We ran PBE0-D3(BJ)//ωB97X-D3(BJ) on gaseous Sn(dmamp)⁻ (triplet, rearranged, anion of: (1-dimethylamino-2-methyl-2-propoxo)tin) (remark: the singlet is spin-contaminated, so the true gap is probably about twice this) and found that its Eel(S = 0) − Eel(S = 1) is 0.21 eV.
When the reaction CH2CN* → CHCN* + H* on Si-terminated NiSi2(111) is calculated with harmonic transition-state theory on RPBE//rev-vdW-DF2, the log10 of the forward rate constant in s⁻¹ at 200 °C is 0.0, the log10 of the forward rate constant in s⁻¹ at 300 °C is 2.2, the log10 of the forward rate constant in s⁻¹ at 400 °C is 3.8 and the log10 of the reverse rate constant in s⁻¹ at 300 °C, per site at unit coverages is 4.8.
We ran r2SCAN meta-GGA on a Zn atom (neighbours O at 1.89, 1.95, 2.01 and 2.02 Å; nearest metal In at 2.93 Å) in low-density a-InGaZnO4 (ρ = 5.53 g/cm³) (no defects, quench #8) (remark: not checked against measurements; a learned potential made the glass) and found that its ΔEB(Zn 1s, initial state) with respect to the pristine-film Zn average is -0.33 eV.
We ran ωB97M-V//r2SCAN+rVV10 on the reaction Al* + 3 F* + PMe3(g) → Al vacancy + AlF3(PMe3)(g) at a top Al atom (originally bonded to 2 O and 2 F) on amorphous Al2O3 (7.2 F nm⁻²) (1.11 nm² supercell) (remark: not checked against measurements; one patch of a glass that a learned potential made; the surface is metastable, as it has a lower form) and found that its energy of the overall reaction per atom removed is 1.63 eV.
When the HfI4/RuO2(110) adsorption system with a bare substrate (molecular adsorbate, areal density 0.85 nm⁻²) is calculated with rev-vdW-DF2 (remark: the same calculation in r2SCAN+rVV10 missed its lab check; at best metastable, as a reacted form is lower in r2SCAN+rVV10), the adsorption energy, negative when adsorption is favourable is -3.94 eV.
We ran r2SCAN meta-GGA on C on Si's site near the interface of nitrided SiO2 on 4H-SiC(11-20) (4H-SiC side of interface 2, depth 6.8 Å, site with 4 C neighbors) (remark: one site in one model; the same calculation in HSE06 missed its lab check) and found that its effective Hubbard correlation energy U of the defect at charge 0 is 4.14 eV.
We ran PBEsol at r2SCAN's lattice on the Bi_{Si}-Si_{i} associate in diamond cubic elemental silicon (Fd-3m) (charge +1, Cs symmetry, atom: the defect's Si, with 6 Si and 1 Bi as neighbours) and found that its Einstein frequency along the stiffest axis (all other atoms fixed, 64-site supercell, single k-point) is 302 1/cm.
We ran rev-vdW-DF2//r2SCAN+rVV10 on the reaction O-[C5H13O2Si]* + HfCp2Me2 → O-Hf(C5H5)2Me* + [C5H13O2Si]Me (HfCp2Me2 = bis(cyclopentadienyl)dimethylhafnium) at a full inhibitor layer of trimethoxy(propyl)silane (bound by Si(nPr)(OMe)3 + H* → SiC5H13O2* + CH4O; 2.8 per nm²), less one molecule per cell, on amorphous SiO2 surface bearing 4.1 OH groups per nm² (surface cell area 1.45 nm²) (remark: not checked against measurements; one patch of a glass that a learned potential made; the slab has a lower form) and found that its ΔE, separated reactants → adsorbed products is -0.16 eV and its net reaction energy with reactants and products at infinite separation is -0.40 eV.
When the cyclo[C(CCH3)CHCHCHCH](a) → cyclo[C(CCH3)CCHCHCH](a) + H(a) step on a CoSi2(111) slab with Si termination is calculated with optB88-vdW//rev-vdW-DF2 (remark: the same calculation in rev-vdW-DF2 missed its lab check), the ETS − EIS, with the adsorbed reactant as initial state is 0.50 eV.
When gaseous IrF(NH2) (name: amidofluoroiridium) is calculated with ωB97M-V//ωB97X-D3(BJ) (remark: not checked against measurements; a ground state's spin is unsure; spin-contaminated), the EA_vert is 1.48 eV.
When a Zn atom (bonded to 5 O at 2.05 to 2.10 Å) in amorphous In-Ga-Zn-O (In:Ga:Zn = 1:1:2) (no defects, quench #6) is calculated with r2SCAN meta-GGA (remark: such values missed their lab check; a learned potential made the glass), the ⁶⁷Zn quadrupole coupling constant (C_Q) is 18.9 MHz and the ηQ is 0.09.
We ran transition-state theory on rev-vdW-DF2//r2SCAN+rVV10 (no better than guessing on published processes) on the initial uptake of RuO4 after the inhibitor CF3COOH (100 Pa; a full layer wherever it stays) on adsorbate-free TiN(100) versus a-Si3N4 with coverages of 4.3 NH2 nm⁻² and 4.3 NH nm⁻² (precursor pressure of 10 Pa) (remark: this method missed its lab check on sticking probabilities; first steps on ideal surfaces, not a film's selectivity; one patch of a glass that a learned potential made; the slab has a lower form; this approach missed its lab check on selectivity; uptake on Si3N4 is rough; uptake on TiN(100) is rough) and found that its lg of the uptake rate on TiN(100) relative to that on Si3N4, at 150 °C is 9.5 and its lg of the uptake rate on TiN(100) relative to that on Si3N4, at 250 °C is 7.4.
We ran r2SCAN+rVV10 on rescaled r2SCAN geometries on F trapped at a vacancy of Al in ScAl (Pm-3m) (F next to 1 Al and 4 Sc, including the vacancy's formation, F taken from F2 gas, removed Al referred to the pure element) (remark: not checked against measurements) and found that its solution energy E_sol excluding zero-point energy is -3.09 eV and its heat of solution with the ZPE correction calculated in r2SCAN is -3.07 eV.
When an As3≡Ga• dangling bond near the HfO2/GaAs(110) interface (0.9 Å from interface 1 into the GaAs, whose upper (110) face abuts HfO2) is calculated with HSE06 hybrid DFT (remark: one site in one model; this method failed its lab check on Si and SiC), the ε_vert(0→-1) − E_VBM(GaAs) is 1.64 eV, the E_relax after vertical transition (0 → -1) is 0.56 eV, the ε_vert(-1→0) − E_VBM(GaAs) is 0.41 eV, the E_relax after vertical transition (-1 → 0) is 0.67 eV and the mass-weighted atomic displacement on charge capture or emission, ΔQ (0/-1) is 5.4 amu^½ Å.
We ran r2SCAN+rVV10 on Ni4 cluster on W(110) (most stable isomer lying flat on the surface) and found that its minimum Ni-Ni interatomic distance in the cluster is 2.54 angstrom, its shortest distance to a surface W atom is 2.37 angstrom, its Q_Bader of the cluster is -1.50 e, its Hirshfeld net spin population N↑ − N↓ of the cluster is 0.0 μB and its adhesion energy relative to the free cluster frozen in its supported geometry (positive = bound) is 14.96 eV.
When Be/W co-substituted rutile TiO2 (1 Be and 1 W per 8 f.u., each replacing one Ti) (most stable of the configurations tested, unstressed, P1 space group) is calculated with HSE06 on r2SCAN+rVV10 geometries (remark: not checked against measurements; the rutile cell is partly reconstructed), the computed bandgap is 3.78 eV.